First-principles data

Calculations on Ge4TeSe3 (space group R3m) with r2SCAN+rVV10 yield an average net Bader charge per Ge atom of 0.61 e, an average net Bader charge per Te atom of -0.38 e and an average net Bader charge per Se atom of -0.68 e. With DFT-r2SCAN, we obtain for Mg₅Y₄Ca (space group P4/mmm) a density of electronic states at εF of 0.85 per eV per atom. With r2SCAN+rVV10, we obtain for Y₄TeS₂ (space group R-3m) a distance between the nearest yttrium and sulfur atoms of 2.71 Å and a distance between the nearest yttrium and tellurium atoms of 3.09 Å. Calculations on BiLuO₄ (space group P2₁/c) with DFT-r2SCAN (remark: elastically unstable) yield a ρ_calc of 9.48 g/cm³.